Calculated properties

Dy2 Pb1 Pd2 (P4/mbm)
functional: r2SCAN meta-GGA
ρ × λ (worst axis): 18.9 ×10⁻¹⁶ Ω m²

Al5 Sr4 (P63/mmc)
functional: r2SCAN meta-GGA
ρ × λ (worst axis): 35.5 ×10⁻¹⁶ Ω m²

Al4 Mo2 Zr1 (I4/mmm)
functional: r2SCAN meta-GGA
ρ × λ (worst axis): 20.5 ×10⁻¹⁶ Ω m²

Bi1 P2 Se3 Y6 (C2/m)
functional: r2SCAN+rVV10
ρ × λ (worst axis): 48.0 ×10⁻¹⁶ Ω m²

La3 N1 Rh1 Te1 (P21/m)
functional: r2SCAN+rVV10
ρ × λ (worst axis): 75.8 ×10⁻¹⁶ Ω m²

S6 Sn2 Ti1 V2 (C2/m)
functional: r2SCAN meta-GGA
ρ × λ (worst axis): 188 ×10⁻¹⁶ Ω m²

Ba3 In3 Sr2 (Immm)
functional: r2SCAN meta-GGA
ρ × λ (worst axis): 164 ×10⁻¹⁶ Ω m²

As2 Au2 Ba1 (P21/m)
functional: r2SCAN meta-GGA
ρ × λ (worst axis): 48.0 ×10⁻¹⁶ Ω m²

Sc8 Zr1 (Fmm2)
functional: r2SCAN meta-GGA
ρ × λ (worst axis): 37.9 ×10⁻¹⁶ Ω m²
current spin polarization: 29 %

Cu1 Zn7 (P-6m2)
functional: r2SCAN meta-GGA
ρ × λ (worst axis): 12.1 ×10⁻¹⁶ Ω m²

Au2 Cu2 Si1 (Fmm2)
functional: r2SCAN meta-GGA
ρ × λ (worst axis): 34.9 ×10⁻¹⁶ Ω m²

Ir1 La4 (Cmce)
functional: r2SCAN meta-GGA
ρ × λ (worst axis): 31.7 ×10⁻¹⁶ Ω m²
current spin polarization: 9 %

Ba2 Pd2 Sr3 (C2/m)
functional: r2SCAN meta-GGA
ρ × λ (worst axis): 54.3 ×10⁻¹⁶ Ω m²

Pt2 Sn4 Sr1 (Pnma)
functional: r2SCAN meta-GGA
ρ × λ (worst axis): 29.9 ×10⁻¹⁶ Ω m²

Al6 Ca1 (P4/nbm)
functional: r2SCAN meta-GGA
ρ × λ (worst axis): 38.5 ×10⁻¹⁶ Ω m²

Co2 Cr1 Sb2 Sc1 (Pmn21)
functional: r2SCAN meta-GGA
ρ × λ (worst axis): 76.5 ×10⁻¹⁶ Ω m²
current spin polarization: -13 %

Ga8 In3 Sn1 (R3m)
functional: r2SCAN meta-GGA
ρ × λ (worst axis): 10.4 ×10⁻¹⁶ Ω m²

Ag1 Ba1 Ge2 (Cmcm)
functional: r2SCAN meta-GGA
ρ × λ (worst axis): 50.7 ×10⁻¹⁶ Ω m²

Sc2HfN3 (P-3m1)
functional: r2SCAN meta-GGA
ρ × λ (worst axis): 20.7 ×10⁻¹⁶ Ω m²

Co5 Fe1 In4 (P4/mmm)
functional: r2SCAN meta-GGA
ρ × λ (worst axis): 27.9 ×10⁻¹⁶ Ω m²
current spin polarization: 24 %

Cu6 Ge1 Zn5 (P2/m)
functional: r2SCAN meta-GGA
ρ × λ (worst axis): 11.1 ×10⁻¹⁶ Ω m²

Ir3Se8 (R-3)
functional: r2SCAN meta-GGA
ρ × λ (worst axis): 97.9 ×10⁻¹⁶ Ω m²

Al1 Pd4 Sb1 (Pnma)
functional: r2SCAN meta-GGA
ρ × λ (worst axis): 30.2 ×10⁻¹⁶ Ω m²

Pd4AgP (C2/c)
functional: r2SCAN meta-GGA
ρ × λ (worst axis): 22.9 ×10⁻¹⁶ Ω m²

Mn3 Mo2 Si1 (P63/mmc)
functional: r2SCAN meta-GGA
ρ × λ (worst axis): 28.4 ×10⁻¹⁶ Ω m²

KNa6Au4 (P-6m2)
functional: r2SCAN meta-GGA
ρ × λ (worst axis): 26.3 ×10⁻¹⁶ Ω m²

Rh1 Ru5 Ta4 (C2/m)
functional: r2SCAN meta-GGA
ρ × λ (worst axis): 38.8 ×10⁻¹⁶ Ω m²

Ti5NiRu4 (P4/mmm)
functional: r2SCAN meta-GGA
ρ × λ (worst axis): 26.8 ×10⁻¹⁶ Ω m²

TiCoIn (Cmcm)
functional: r2SCAN meta-GGA
ρ × λ (worst axis): 47.4 ×10⁻¹⁶ Ω m²

Co2 Nb2 Pt1 (P4/mbm)
functional: r2SCAN meta-GGA
ρ × λ (worst axis): 28.1 ×10⁻¹⁶ Ω m²

Cr1 Mg2 Pt9 (P4/mmm)
functional: r2SCAN meta-GGA
ρ × λ (worst axis): 13.9 ×10⁻¹⁶ Ω m²

Cl6 Cs2 Cu2 Tl1 (C2/m)
functional: r2SCAN+U+rVV10
ρ × λ (worst axis): 304 ×10⁻¹⁶ Ω m²